Compound; Symmetry; Case; Theory; Remark; Surface energy [J/m2]
Pt2SnBi; Pmmn; (001)-oriented surface, 14.8 Å thick layer; DFT (PBEsol); -; 0.65
ordered In0.5Ga1.5NAs; Cm; (010)-oriented surface, 9.0 Å thick layer; HSE03; doubtful: it includes the strain energy of another functional's geometry; -0.26
RbHgSbSe3; P21/c; (001)-oriented surface, 12.6 Å thick layer; hybrid DFT (HSE06); -; 0.19
ZrPdAg; P63/mmc; (11-20)-oriented surface, 9.4 Å thick layer; SCAN+rVV10; doubtful: it includes the strain energy of another functional's geometry; 1.69
CaCu2S2; P-3m1; (11-20)-oriented surface, 3.8 Å thick layer; DFT (LDA); doubtful: it includes the strain energy of another functional's geometry; 0.69
FeCo6Ga5; Cmmm; (010)-oriented surface, 12.1 Å thick layer; DFT (r2SCAN); doubtful: it includes the strain energy of another functional's geometry; 1.53
SrMnSb2; P4/nmm; (100) surface, 8.7 Å film; DFT (LDA); "not the ground state; doubtful: it includes the strain energy of another functional's geometry"; 0.55
Pd3Ag; P63/mmc; (0001)-oriented surface, 6.9 Å thick layer; DFT (PBEsol); -; 1.44
ScSbO4; P21/c; (001)-oriented surface, 5.3 Å thick layer; SCAN+rVV10; doubtful: it includes the strain energy of another functional's geometry; 1.66
LiAuP2; C2/m; (010)-oriented surface, 4.8 Å thick layer; TM; doubtful: it includes the strain energy of another functional's geometry; 0.50
Ca2CdO3; P-3m1; (10-10)-oriented surface, 8.8 Å thick layer; hybrid DFT (HSE06); -; 1.86
Ta2Ir2AlSb; I-42d; (110) surface, 6.4 Å film; DFT (r2SCAN); -; 2.36